AgCdGaTe3 in Cm, (010) surface, 8.9 Å film / HSE / VBM depth below vacuum: 5.64 eV
strontium peroxide (SrO2) in Cmcm, #63, (100) surface, 5.2 Å slab / GGA-PBEsol / VBM depth below vacuum: 3.97 eV
Cd2OS in Cm, (010) surface, 9.7 Å film / r2SCAN+D3(BJ) / VBM depth below vacuum: 5.87 eV
TlCdSbBr6 in P312, #149, (11-20) surface, 3.6 Å slab / GGA-PBEsol / VBM depth below vacuum: 6.37 eV